a-HfO₂/a-SiO₂ stack, Si atom (bonded to 4 O at 1.60 to 1.65 Å; 3.4 Å from the defect's centre; 2.3 Å into the amorphous SiO2 from the interface) at interstitial H (charge +1; 2.1 Å into the amorphous SiO2 from the interface) in a stack; HSE06 (remark: one small model of the interface); intrinsic-atomic-orbital (IAO) charge of Si (ground state): 1.80 e